compound	space group	theory	largest atomic moment [μB]	magnetisation [T]	lead of parallel spins over the best other order [meV per magnetic atom]
AcFeO3	Imma	r2SCAN+U	3.92	0.00	-271